We ran hybrid DFT (HSE06) on γ-BaAlF$_{5}$ and found that its theoretical smallest direct band-gap energy E$_{g}$,dir is 9.79 eV.
We ran DFT (r2SCAN) on tetragonal DyZnAsO [P4/nmm] (remark: 4f moments left out) and found that its total magnetic moment per atom is 0.00 μB per atom.
We ran DFT (r2SCAN) on Ti2Ta4Al7 [R-3m] and found that its density ρ is 7.95 g/cm³, its E$_{hull}$ (compound itself excluded from the hull) is 36 meV/atom, its cohesive energy per atom is 5.46 eV per atom and its N(E$_{F}$) is 0.61 per eV per atom.
We ran DFT (r2SCAN) on Tb2PbTe [I41/amd] and found that its modulus of rigidity (G) is 36 GPa and its modulus of elasticity in tension is 89 GPa.
We ran DFT (r2SCAN) on monoclinic Y$_{2}$Pd$_{5}$Au$_{5}$ [C2/m] and found that its theoretical bandgap is 0.00 eV.
When the (103) facet of tetragonal AgCdAlTe$_{3}$ [I$\bar{4}$2d] is calculated with r2SCAN+rVV10 (remark: may be polar), the E$_{surf}$ is 0.48 J m-2.
We ran r2SCAN+rVV10 on the (001) facet of brannerite-type MgV$_{2}$O$_{6}$ [C2/m] and found that its ionisation energy is 7.38 eV.
We ran r2SCAN+rVV10 on the (221) facet of orthorhombic Hf$_{4}$O [Cmce] and found that its E$_{surf}$ is 2.26 J m-2.
When the (010) surface of Sr16SbSi7O32 [P1] is calculated with DFT (r2SCAN), the E$_{surf}$ is 0.77 J m-2.
We ran DFT (r2SCAN) on the (11$\bar{1}$) facet of orthorhombic Cs$_{12}$FeIr$_{3}$F$_{28}$ [Immm] and found that its E$_{surf}$ is 0.17 J m-2.
We ran DFT (r2SCAN) on trigonal Pt$_{2}$HgPo$_{3}$ [P$\bar{3}$m1] and found that its incompressibility is 47 GPa.
We ran r2SCAN+rVV10 on PrIn7Se20 [#8] and found that its average volume per atom is 27.8 Å³/atom.
When the (111) facet of orthorhombic Eu$_{3}$Ge$_{5}$ [Cmcm] is calculated with RPBE, the N adsorption energy (RPBE) is -0.02 eV.
When monoclinic BaP$_{3}$ [P2$_{1}$/c] is calculated with hybrid DFT (HSE06), the theoretical smallest direct band-gap energy E$_{g}$,dir is 2.16 eV.
We ran DFT (r2SCAN) on tetragonal NbRh [P4/mmm] and found that its lowest antisite pair formation energy is 1.27 eV.
When orthorhombic ZrGeTe$_{4}$ [Cmc2$_{1}$] is calculated with vdW-DF3-opt2, the density ρ is 6.36 g/cm³ and the E$_{hull}$ (compound itself excluded from the hull) is -3 meV/atom.